monoclinic Ga₂O₃, Pd-for-Ga substitution (PdGa), octahedrally coordinated Ga site, charge state +1, 1×10²⁰ defects per cm³, excluding scattering by free carriers, lattice constants a > c > b; r2SCAN + T-matrix and Boltzmann transport (remark: this method missed its lab check on dopants that give free carriers; the defect's scattering is probably a little low); lattice thermal conductivity κ_lat in the [100] direction at room temperature: 13.7 W m⁻¹ K⁻¹; lattice contribution to the thermal conductivity along [010] at room temperature: 21.9 W m⁻¹ K⁻¹; lattice contribution to the thermal conductivity normal to both the a and b axes at room temperature: 17.6 W m⁻¹ K⁻¹